{"compound": "monoclinic ScYAl2N4", "space_group": "P2/m", "method": "DFT-PBEsol", "remark": "doubtful", "average electron effective mass [mₑ]": 0.34}
{"compound": "rhombohedral LiMgSeCl", "space_group": "R3m", "method": "DFT-r2SCAN", "average electron effective mass [mₑ]": 0.31}
{"compound": "ZnSiN2", "space_group": "R-3m", "method": "DFT-HSE06", "average electron effective mass [mₑ]": 0.41}
{"compound": "tetragonal ordered AlP0.75As0.25", "space_group": "P-4m2", "method": "DFT (LDA)", "average electron effective mass [mₑ]": 0.31}
{"compound": "orthorhombic BaSr5Si2O10", "space_group": "Fmm2", "method": "DFT-PBEsol", "average electron effective mass [mₑ]": 0.41}
{"compound": "monoclinic Hg3AsClI2", "space_group": "Pm", "method": "DFT-PBEsol", "remark": "doubtful: the gap is so narrow that the bands may be inverted", "average electron effective mass [mₑ]": 0.05}
{"compound": "monoclinic AlScO3", "space_group": "P21/m", "method": "r2SCAN+rVV10", "average electron effective mass [mₑ]": 2.77}
{"compound": "Ba4Tl3InBiAs3", "space_group": "Cm", "method": "DFT-r2SCAN", "remark": "doubtful", "average electron effective mass [mₑ]": 0.67}
{"compound": "hexagonal In2GaAlO6", "space_group": "P-6m2", "method": "DFT (LDA)", "average electron effective mass [mₑ]": 0.23}
{"compound": "triclinic Zn4Hf3SnO12", "space_group": "P-1", "method": "DFT-PBEsol", "average electron effective mass [mₑ]": 0.30}
{"compound": "Bi4SeS3Te2", "space_group": "Pm", "method": "DFT (LDA)", "average electron effective mass [mₑ]": 0.17}
{"compound": "monoclinic lanthanum scandate (LaScO3)", "space_group": "P21/m", "method": "DFT-PBEsol", "average electron effective mass [mₑ]": 0.74}
{"compound": "orthorhombic ordered Hg0.5Zn0.5Se", "space_group": "Pmc21", "method": "r2SCAN+SOC", "average electron effective mass [mₑ]": 0.05}
{"compound": "trigonal BaMnWO6", "space_group": "P312", "method": "PBEsol+U", "remark": "doubtful", "average electron effective mass [mₑ]": 2.98}
{"compound": "hexagonal Ba5PbSr2Ta4O18", "space_group": "P-6", "method": "DFT-PBEsol", "average electron effective mass [mₑ]": 2.18}
{"compound": "tetragonal SrGaAlS4", "space_group": "P4/nbm", "method": "vdW-DF3-opt1", "average electron effective mass [mₑ]": 0.37}